Task: estimate the r²SCAN result for tetragonal Ba2Br2CsH5Na2 (I4/mmm).
Answer: bulk modulus K 24 GPa

Q: What does r²SCAN give for orthorhombic AlPSZn (Pna21)?
A: The bulk modulus K is 78 GPa.

Q: What does r²SCAN give for rhombohedral AlF6Rh (R-3)?
A: The bulk modulus K is 55 GPa.

Q: What does r²SCAN give for Ti2NbAl3 (Cmmm)?
A: The bulk modulus K is 132 GPa.

Q: What does PBEsol give for orthorhombic BiRh (Cmcm)?
A: The bulk modulus K is 131 GPa.

Q: What does r²SCAN give for tetragonal BeCoO4Rh (P4122)?
A: The bulk modulus K is 230 GPa.

Q: What does r²SCAN+rVV10 give for rhombohedral CdMgSe5Zn3 (R3m)?
A: The bulk modulus K is 60 GPa.

Q: What does r²SCAN give for monoclinic AsPd5 (C2/m)?
A: The bulk modulus K is 166 GPa.